Computed values

With r2SCAN, we obtain for the (110) surface of LaPd3Se4 (Pm-3n) (remark: on the second side of (110), nearest to Pd) a r2SCAN energy of CH₄ fragments coadsorbed on neighboring sites of 0.62 eV.
With r2SCAN, we obtain for the (312) facet of Ni₇Fe₅ (C2/m) (remark: on (312), next to Fe and Ni) a r2SCAN energy of CH₄ fragments coadsorbed on neighboring sites of 0.31 eV.
Calculations on the (110) surface of Sc12Co6Te (Im-3) with r2SCAN (remark: on (110), next to Co and Sc) yield a r2SCAN energy of CH₄ fragments coadsorbed on neighboring sites of -1.13 eV.
Calculations on the (001) facet of PtY₂ (Pnma) with r2SCAN (remark: on (001), C next to Y, H to Pt and Y) yield a r2SCAN energy of CH₄ fragments coadsorbed on neighboring sites of -0.59 eV.